Simulation summary

rev-vdW-DF2 run on reaction Ru(Me-amd)* → Ru(CH3NC(CH3)NCH2)* + H* on Ru(10-15), Me-amd: N,N'-dimethylacetamidinate finished: C-H separation at the saddle point for the dissociating bond = 1.51 Å, rigid-slab imaginary frequency at the first-order saddle point, given as a positive number = 936 1/cm, transition-state net Bader charge of the adsorbate = -0.22 e, ZPE difference between transition state and initial state = -0.15 eV